Computed values

## H interstitial in amorphous InGaZnO4 (cooling rate 270 K/ps), N = 168 atoms, sample 2, EF − E_CBM = 0, with respect to ½H2
DFT (r2SCAN) results
remark: a learned potential made the glass; not checked against measurements
formation energy at the most stable site in charge state +1: -1.39 eV
most-stable-site formation energy (charge -1, only hydridic H counted at -1): 0.68 eV